First-principles data

formula  space group  theory  superconducting temperature by isotropic Eliashberg theory [K]  expt.
ordered CuTe0.5Se0.5  #99  isotropic Eliashberg theory in PBEsol  0.5  -
ordered Zr0.5Ti0.5Nb2  #164  isotropic Eliashberg theory in r2SCAN  13.8  -
CaCu2  Imma  isotropic Eliashberg theory in PBEsol  0.0  -
LuCu4Ag  #216  isotropic Eliashberg theory in PBEsol  0.0  -
Yb2IrIn8  #123  isotropic Eliashberg theory in PBEsol  0.0  -
La2Cu  #12  isotropic Eliashberg theory in PBEsol  4.9  -
La2Ga2Te  #194  isotropic Eliashberg theory in PBEsol  0.0  -
ZrRhGe  #189  isotropic Eliashberg theory in PBEsol  5.3  -
A15 Mo3Pt  -  isotropic Eliashberg theory in PBEsol  7.7  superconducting temperature 4.56 K (A15)
Pt2CuB  Cmcm  isotropic Eliashberg theory in r2SCAN  0.0  -
RaIrSb  #198  isotropic Eliashberg theory in PBEsol  0.0  -
Mo2CuBe3  #194  isotropic Eliashberg theory in PBEsol  0.0  -
TiAl3-type Pd3Tl  I4/mmm  isotropic Eliashberg theory in PBEsol  0.0  -
TlBi2  #65  isotropic Eliashberg theory in PBEsol  4.4  TlBi2 (phase not stated): superconducting temperature 6.5 K
AgAu2  #139  isotropic Eliashberg theory in PBEsol  0.0  -
Ti2AsSe  #187  isotropic Eliashberg theory in PBEsol  0.0  -